| compound | case | theory | remark | minimum energy thermochemically required for the reaction at 0 K [eV] |
|---|---|---|---|---|
| gas-phase dissociative electron attachment e⁻ + Ta(tBu)Cl4 → Ta(tBu)Cl3⁻ (rearranged) + Cl | - | PBE0-D3(BJ)//ωB97X-D3(BJ) | not checked against measurements | 2.31 |
| the gas-phase dissociative electron attachment e⁻ + SnMe4 → SnMe3⁻ + CH3 | - | r²SCAN-D4//ωB97X-D3(BJ) | not checked against measurements | 1.19 |
| neutral loss of NH₂ on electron ionization of gaseous Ta(NH₂)₃ (products: Ta(NH₂)₂⁺ + NH₂ + 2 e⁻) | - | ωB97M-V//ωB97X-D3(BJ) | not checked against measurements; a ground state's spin is unsure | 10.76 |
| gas-phase dissociative ionization e⁻ + In(CH2tBu)Cl2 → In(CH2tBu)Cl⁺ + Cl + 2 e⁻ | - | r²SCAN-D4//ωB97X-D3(BJ) | not checked against measurements | 10.48 |
| MoI₂ + I⁺ + 2e⁻ channel in the electron ionization of gas-phase MoI₃ | - | B2GP-PLYP-D3(BJ)//ωB97X-D3(BJ) | not checked against measurements; includes a large, rough spin-orbit shift | 13.06 |
| gas-phase dissociative electron attachment e⁻ + Zr(NMe2)4 → Zr(NMe2)3⁻ + NMe2 | - | r²SCAN-D4//ωB97X-D3(BJ) | not checked against measurements | 3.45 |
| dissociative ionization of gaseous SrI by electron impact to give Sr + I⁺ + 2 e⁻ | - | B2GP-PLYP-D3(BJ)//ωB97X-D3(BJ) | not checked against measurements; the neutral has a lower form | 13.33 |
| the gas-phase ion-pair formation e⁻ + IrClBr → IrCl⁺ + Br⁻ + e⁻ | - | PBE0-D3(BJ)//ωB97X-D3(BJ) | not checked against measurements | 9.22 |
| the gas-phase dissociative ionization e⁻ + AlCl2(SH) → AlCl2 + SH⁺ + 2 e⁻ | - | r²SCAN-D4//ωB97X-D3(BJ) | not checked against measurements | 14.22 |
| the gas-phase dissociative ionization e⁻ + tBu-amd → (CH3)3CNCNC(CH3)3⁺ + CH3 + 2 e⁻ | parent molecule: the neutral radical of the N,N'-di-tert-butylacetamidinato ligand | PBE0-D3(BJ)//ωB97X-D3(BJ) | not checked against measurements | 8.73 |
| gas-phase dissociative ionization e⁻ + CuH(dmap) → CuH⁺ + dmap + 2 e⁻ | dmap: 1-dimethylamino-2-propoxo | PBE0-D3(BJ)//ωB97X-D3(BJ) | not checked against measurements | 11.97 |
| Si(OH)₃ + Cl⁺ + 2e⁻ channel in the electron ionization of gas-phase SiCl(OH)₃ | - | PBE0-D3(BJ)//ωB97X-D3(BJ) | not checked against measurements | 17.94 |
| gas-phase dissociative ionization e⁻ + Rh(hfac)(C2H4)2 → Rh(C2H4)2⁺ + hfac + 2 e⁻ | hfac: hexafluoroacetylacetonato | PBE0-D3(BJ)//ωB97X-D3(BJ) | not checked against measurements; a ground state's spin is unsure | 10.89 |
| gas-phase dissociative electron attachment e⁻ + ReO(NMe2) → ReO⁻ + NMe2 | - | PBE0-D3(BJ)//ωB97X-D3(BJ) | not checked against measurements | 2.38 |
| gas-phase dissociative electron attachment e⁻ + MoO(NMe2)2 → MoO(NMe2)⁻ + NMe2 | - | ωB97M-V//ωB97X-D3(BJ) | not checked against measurements | 2.43 |
| dissociative ionization of gaseous ZrO by electron impact to give Zr + O⁺ + 2 e⁻ | - | CCSD(T)//ωB97X-D3(BJ) | not checked against measurements; some of this molecule's thresholds have a large triples correction; a ground state's spin is unsure; an atom's spin-orbit lowering may be too small | 21.34 |
| gas-phase dissociative electron attachment e⁻ + GeMe3(tBu) → GeMe2(tBu) + CH3⁻ | - | r²SCAN-D4//ωB97X-D3(BJ) | not checked against measurements | 3.28 |
| loss of F⁻ from CF₃CHF on gas-phase electron attachment to leave neutral CF₃CH | parent molecule: 1,2,2,2-tetrafluoroethyl radical | PBE0-D3(BJ)//ωB97X-D3(BJ) | not checked against measurements | 1.92 |
| OsCl₂ + O⁺ + 2e⁻ channel in the electron ionization of gas-phase OsOCl₂ | - | B2GP-PLYP-D3(BJ)//ωB97X-D3(BJ) | not checked against measurements | 19.66 |
| gas-phase dissociative electron attachment e⁻ + Ta(allyl)Cl4 → Ta(allyl)Cl3 + Cl⁻ | - | PBE0-D3(BJ)//ωB97X-D3(BJ) | not checked against measurements | -0.25 |
| the gas-phase dissociative ionization e⁻ + Ir(PF3)2 → Ir(PF3)⁺ + PF3 + 2 e⁻ | - | PBE0-D3(BJ)//ωB97X-D3(BJ) | not checked against measurements; includes a large, rough spin-orbit shift | 9.87 |
| electron-impact ion-pair formation from gas-phase Si(NH₂)₄ yielding Si(NH₂)₃⁺ and NH₂⁻ | - | r²SCAN-D4//ωB97X-D3(BJ) | not checked against measurements | 9.47 |
| gas-phase dissociative electron attachment e⁻ + ZnMeF → ZnF⁻ + CH3 | - | PBE0-D3(BJ)//ωB97X-D3(BJ) | not checked against measurements | 1.28 |
| NH₂⁻ + Sn(NH₂)₃ fragmentation channel in DEA to gaseous Sn(NH₂)₄ | - | PBE0-D3(BJ)//ωB97X-D3(BJ) | not checked against measurements | 2.42 |
| the gas-phase ion-pair formation e⁻ + C3H6 → allyl⁺ + H⁻ + e⁻ | parent molecule: propene, allyl: allyl radical | PBE0-D3(BJ)//ωB97X-D3(BJ) | not checked against measurements | 11.13 |
| the gas-phase dissociative ionization e⁻ + SiOF(OH) → SiO(OH)⁺ + F + 2 e⁻ | - | ωB97M-V//ωB97X-D3(BJ) | not checked against measurements | 15.40 |
| gas-phase dissociative electron attachment e⁻ + InMe2(NHtBu) → InMe(NHtBu) + CH3⁻ | - | ωB97M-V//ωB97X-D3(BJ) | not checked against measurements | 2.72 |
| AlF + Br⁺ + 2e⁻ channel in the electron ionization of gas-phase AlFBr | - | PBE0-D3(BJ)//ωB97X-D3(BJ) | not checked against measurements | 14.11 |
| gas-phase dissociative electron attachment e⁻ + AsMe2(NCO) → AsMe(NCO) + CH3⁻ | - | ωB97M-V//ωB97X-D3(BJ) | not checked against measurements | 2.66 |
| the gas-phase dissociative electron attachment e⁻ + Zn(NMe2) → Zn + NMe2⁻ | - | CCSD(T)//ωB97X-D3(BJ) | not checked against measurements | 0.01 |
| gas-phase dissociative electron attachment e⁻ + 1,4-C6H4(NH2)2 → C6H6N⁻ (SMILES Nc1cc[c]cc1) + NH2 | parent molecule: 1,4-diaminobenzene | CCSD(T)//ωB97X-D3(BJ) | not checked against measurements | 3.31 |
| gas-phase ion-pair formation e⁻ + MnCp(NH2) → MnCp⁺ + NH2⁻ + e⁻ | - | r²SCAN-D4//ωB97X-D3(BJ) | not checked against measurements | 9.42 |